First-principles data

- pristine amorphous InGaZnO₄ surface, etch step *In + *OH + HBr(g) → *In-Br + H2O(g) (HBr turning OH into H2O, with its Br going to In; once the site has reacted with 1 HBr), cell area 1.16 nm²: rev-vdW-DF2//r²SCAN+rVV10 (remark: not checked against measurements; one patch of a glass that a learned potential made; the reference surface relaxed to a lower form) intrinsic activation energy (relative to the adsorbed reactant) 0.36 eV, ΔETS (relative to the separated reactants) -0.26 eV
- the gas-phase reaction MoO2Br2 + SiF(OH)(OSiH3)2 → MoO(OSiF(OSiH3)2)(OH)Br2, second reactant: a molecular model of a silanol beside a fluoride; surface modeled: silica: transition-state theory with Eckart tunneling on ωB97M-V//ωB97X-D3(BJ) (remark: not checked against measurements) base-10 logarithm of the high-pressure-limit probability of reaction per collision at 100 °C -16.9, base-10 logarithm of the high-pressure-limit probability of reaction per collision at 200 °C -15.2, base-10 logarithm of the high-pressure-limit probability of reaction per collision at 300 °C -14.0, base-10 logarithm of the high-pressure-limit probability of reaction per collision at 400 °C -13.1
- gas-phase abstraction reaction of TiCl₄ with SiCl₃ to give TiCl₃ and SiCl₄: ωB97X-D3(BJ) ΔS of reaction at 1 bar and 298 K -5.4 J/(mol K), reaction zero-point energy change ΔE_ZPE 0.6 kJ mol⁻¹
- 4H-SiC, complex formed by O at an interstitial site and a native C interstitial, 4H polytype, charge -1, spin 1/2, about Cs symmetry, nucleus: C with 1 C at 1.41 Å, 1 O at 1.42 Å and 2 Si at 1.83 to 1.84 Å, part of the defect, 1.41 Å from the atom with the most spin: DD-PBE0 on HSE06 geometries isotropic ¹³C hyperfine coupling constant -9.09 MHz, ¹³C anisotropic hyperfine parameter b (A∥ = a + 2b) 9.68 MHz, spin-up minus spin-down electron count in the atom's Voronoi cell 0.074 electrons
- Al₃Ti (I4/mmm), off-center substitutional H at the Al site, Al on 2b sites, Al3Ti prototype (D0_22): RPBE + defect scattering theory (remark: not checked against measurements) orientationally averaged specific residual resistivity (dilute limit) 11.3 μΩ cm per at.%
- amorphous SiO₂ with an OH coverage of 4.1 nm⁻², etch step (*O)3SiF + H2O(g) → (*O)2SiF(OH) + *OH (H2O breaking the Si-O back bond), 1.45 nm² cell, Si site starting with one 1.58 Å bond to F and 1.60, 1.61 and 1.64 Å bonds to O: transition-state theory on ωB97M-V//r²SCAN+rVV10 with a CCSD(T) cluster correction (remark: r2SCAN+rVV10 missed its lab check on barriers; a higher saddle may lie on the way; one patch of a glass that a learned potential made; one site of one small amorphous model; the reference surface relaxed to a lower form; the surface is metastable, as it has a lower form) log10 of the reaction rate per free site (s⁻¹) from the gas at 1 Torr and 25 °C -13.8, log10 of the reaction rate per free site (s⁻¹) from the gas at 1 Torr and 250 °C -7.3, log10 of the reaction rate per free site (s⁻¹) from the gas at 1 Torr and 600 °C -3.8, log10 k (k in s⁻¹) at 25 °C, starting from the adsorbed state -12.2, log10 k (k in s⁻¹) at 250 °C, starting from the adsorbed state -1.9, log10 k (k in s⁻¹) at 600 °C, starting from the adsorbed state 3.6
- conversion of adsorbed WHCl₅ and adsorbed hydrogen into adsorbed WCl₅ and adsorbed H₂ on W(110): rev-vdW-DF2 (remark: this method puts whole depositions too far uphill; a pose with a barely broken bond is lower) energy of reaction with all species adsorbed separately -0.26 eV
- TiO₂ in the anatase structure with Ti-site substitution of 5 Sn per 8 f.u., single stress-free SQS cell, P2, axes as in undistorted anatase, a ≤ b, mechanically clamped monodomain at 0 K: DFT (PBEsol) (remark: the same calculation in r2SCAN+rVV10 missed its lab check) lowest eigenvalue of ε(0) 12.1, intermediate principal static dielectric constant 16.3, highest principal value of the static permittivity tensor 18.3
- Ir(CH₂CHCH₂)₃* → Ir(CH₂CHCH₂)₂* + CH₂CHCH₂* on Al/Ir-terminated IrAl(110): harmonic transition-state theory on RPBE//rev-vdW-DF2 (remark: only an estimate, as no saddle converged) log10 of the reactive sticking probability at 300 °C -15.7
- the reaction SiN(CH3)2* → N(CH3)2* + Si* on Mo(321): rev-vdW-DF2 (remark: this method missed its lab check) activation barrier relative to the adsorbed reactant 0.45 eV
- polar orthorhombic (Pca21) Hf₀.₅Zr₀.₅O₂ with Si on 3.12% of the cation sites, σ = 0, single SQS configuration, Zr₁₆Hf₁₅SiO₆₄: DFT (PBEsol) (remark: not checked against measurements) VRH bulk modulus 210 GPa, shear modulus (Voigt–Reuss–Hill average) 104 GPa
- atomic H adsorbed on Ru(0001) precovered with 9.8 CO per nm², 1.02 nm² cell: optB88-vdW//rev-vdW-DF2 (remark: the same calculation in rev-vdW-DF2 missed its lab check on clean surfaces) formation energy relative to H₂(g) -0.46 eV, shift in adsorption energy vs. the clean surface (positive if weaker) 0.09 eV